{"formula": "FePt5", "sg": "P-62m", "case": "(10-10) slab, d_slab = 16.5 Å", "xc": "v2-sregTM", "net magnetization [μ_B/atom]": 0.86}
{"formula": "Ti2Co6B", "sg": "Fm-3m", "case": "(111) slab, d_slab = 4.2 Å", "xc": "r2SCAN", "remark": "doubtful", "net magnetization [μ_B/atom]": 0.65}